First-principles data

crystal & symmetry & theory & result \\
\hline
C14H8S4 & P-1 & r2SCAN+rVV10 & average Bader volume of C 10.7 Å3; average Bader volume of H 6.6 Å3; average Bader volume of S 25.3 Å3 \\
AgCaAs & P4/nmm & r²SCAN & average Bader volume of Ca 14.2 Å3; average Bader volume of Ag 19.4 Å3; average Bader volume of As 32.1 Å3 \\
TaHfTe$_4$ & P2/m & r2SCAN+rVV10 & average Bader volume of Hf 14.6 Å3; average Bader volume of Ta 16.1 Å3; average Bader volume of Te 36.5 Å3 \\
Rb$_2$GeTe$_3$O$_{12}$ & R$\bar{3}$m & r²SCAN & average Bader volume of Rb 26.4 Å3; average Bader volume of Ge 5.9 Å3; average Bader volume of Te 8.4 Å3; average Bader volume of O 13.9 Å3 \\